With PBE+U, we obtain for HfV2SnO8 (I-42m) a largest spin moment on one atom of 1.080 μB.
Calculations on NaBa2Fe3O6 (Fmmm) with PBE+U yield a largest spin moment on one atom of 3.680 μB.